sodium gallate [#166] / DD-RSH-CAM / calculated smallest direct gap: 7.185 eV
rubidium hydrosulfide [#107] / SCAN / calculated smallest direct gap: 3.279 eV